Computed values

When W2CuCaO8 [P-1] is calculated with r2SCAN+D3(BJ), the maximum local spin moment is 0.682 μ_B. When CrLaF6(001) [Fm-3m] (4.2 Å thick layer) is calculated with r2SCAN+SOC, the maximum local spin moment is 2.797 μ_B and the maximum on-site orbital magnetic moment (absolute value) is 0.036 μ_B.